[ωB97M-V/SMD//B3LYP-D4] first intermediate in the aqueous cleavage of the Si-N bond of Si(NH2)2-NH in the ring Si(NH2)2NH(SiH2NH) (a cluster model of silicon nitride) by water (helped by H3PO4), 3 further explicit waters, etchant at 1 mol/L, associative path; at this point: adduct: Wiberg bond index of the Si–N bond to the leaving group = 0.72, Si-O Wiberg bond order (new bond) = 0.40
[ωB97M-V/SMD//B3LYP-D4] the fourth transition state in the aqueous cleavage of the Si-N bond of Si(NH2)(OH)2-NH2 (a cluster model of silicon nitride) by two HF, 3 further explicit waters, etchant at 1 mol/L, its parts already together, associative path; at this point: Si-N breaks: Wiberg bond index of the Si–N bond to the leaving group = 0.09, IAO charge on the central Si atom = 1.94 e, IAO-derived partial atomic charge on the N being displaced = -0.85 e